DFT results

According to r2SCANh, MgSnAsP (#24) has a static dielectric constant of 10.8.
According to Boltzmann equation in r2SCAN, with Sc's mass set to 138.9, CaSc$_{4}$Si$_{3}$O$_{13}$ (#173) (temperature: 300, mass of: Sc, mass: 138.9) has a mean lattice thermal conductivity at 300 K by the Boltzmann equation in r2SCAN, with one element's mass changed of 2.95 W/(m K), a lattice thermal conductivity in its best direction at 300 K by the Boltzmann equation in r2SCAN, with one element's mass changed of 3.86 W/(m K), a lattice thermal conductivity in its worst direction at 300 K by the Boltzmann equation in r2SCAN, with one element's mass changed of 2.49 W/(m K), a ratio of the best direction's lattice thermal conductivity to the worst's at 300 K by the Boltzmann equation in r2SCAN, with one element's mass changed of 1.55, a mean lattice thermal conductivity with one isotope of each element at 300 K by the Boltzmann equation in r2SCAN, with one element's mass changed of 2.96 W/(m K) and a mean width of the phonons, as a share of their frequency, at 300 K by the Boltzmann equation in r2SCAN, with one element's mass changed of 2.10 %.
According to DFT (r2SCAN), ordered InAs$_{0.75}$P$_{0.25}$ (#215) has an electron-phonon coupling λ with 0.05 holes per atom in r2SCAN of 0.187, a logarithmic mean energy of the phonons that couple with 0.05 holes per atom in r2SCAN of 12.3 meV, a superconducting temperature by anisotropic theory with 0.05 holes per atom in r2SCAN of 0.0 K and a superconducting temperature with 0.05 holes per atom in r2SCAN of 0.0 K.
According to hybrid DFT (HSE06), ordered Hf$_{0.5}$Zr$_{0.5}$O$_{2}$ (#14) (temperature: 300) has a lattice thermal conductivity along c at 300 K by the Boltzmann equation in HSE06 of 15.97 W/(m K).
According to DFT (r2SCAN), Ho4GaS3 (Pm-3m) (remark: 4f moments left out) has a net magnetic moment of 0.00 μB per atom.
According to DFT (r2SCAN), Nb$_{2}$Ni$_{5}$ (#72) has a volume of 12.5 Å³ per atom.
According to hybrid DFT (HSE06), Cd3Te2Se (Cc) has a calculated least direct gap of 1.46 eV and a calculated band gap with spin-orbit coupling of 1.22 eV.
According to hybrid DFT (HSE06), LiSnP (#186) has a calculated least direct gap of 1.83 eV.
According to Boltzmann equation in PET-OMat, on a structure that the potential relaxed and DFT didn't, CaMnO$_{2}$ (#166) (temperature: 300) has a mean lattice thermal conductivity at 300 K by the Boltzmann equation in a learned potential of 7.77 W/(m K), a lattice thermal conductivity in its best direction at 300 K by the Boltzmann equation in a learned potential of 8.47 W/(m K), a lattice thermal conductivity in its worst direction at 300 K by the Boltzmann equation in a learned potential of 6.38 W/(m K), a ratio of the best direction's lattice thermal conductivity to the worst's at 300 K by the Boltzmann equation in a learned potential of 1.33, a mean lattice thermal conductivity with one isotope of each element at 300 K by the Boltzmann equation in a learned potential of 7.82 W/(m K) and a mean width of the phonons, as a share of their frequency, at 300 K by the Boltzmann equation in a learned potential of 3.79 %.
According to DFT (r2SCAN), Ti8Si (I4/mmm) has a width of the hyperbolic range of photon energy of 0.00 eV, a chroma C* of 2, a lightness L* of 77, a redness a* of 2, a yellowness b* of -1 and a least plasma energy over polarisations of 2.83 eV.
According to r2SCAN+rVV10, SrPtIn (100) (#62) has a work function of 2.56 eV.
According to DFT (r2SCAN), SnW$_{2}$O$_{8}$ (#13) has a bulk modulus of 118 GPa.
According to r2SCANh, K$_{4}$NaNb$_{5}$O$_{15}$ (#6) has a volume of 12.8 Å³ per atom.
At the r2SCAN+U level, SrCr$_{3}$(P$_{2}$O$_{7}$)$_{2}$ (#14) shows a volume of 12.4 Å³ per atom.
At the vdW-DF3-opt2 level, RbAgCd$_{2}$ (#160) shows a volume of 32.3 Å³ per atom.
At the AMSET without the carriers' screening of phonons (r2SCAN's bands fitted to HSE06's, with spin-orbit coupling) level, Cu$_{2}$CdSiTe$_{2}$Se$_{2}$ (#5) (temperature: 300, bands: hse06, carriers: holes, doping: 19) shows a Seebeck coefficient with 10¹⁹ holes per cm³ at 300 K by AMSET of 208 μV/K, a peak power factor with holes at 300 K by AMSET of 7.2 μW/(cm K²), a peak power factor with holes at 300 K by AMSET along the best axis of 9.3 μW/(cm K²), a ratio of the best axis's peak power factor with holes at 300 K by AMSET to the worst axis's at that doping of 2.7 and a peak figure of merit with holes at 300 K for an assumed lattice of 0.17.